First-principles data

crystal & symmetry & functional & remark & mean Co–neighbor distance (4 nearest neighbors) [Å] \\
\hline
Rh3CoY2B4C2 & C222 & r²SCAN & - & 2.094 \\
Ni3Co3Cr2S8 & F222 & r²SCAN & doubtful & 2.244 \\
Ir3CoCe2B4C2 & C222 & r²SCAN & - & 2.129 \\
CoZrHfSi2 & C2/m & r²SCAN & - & 2.298 \\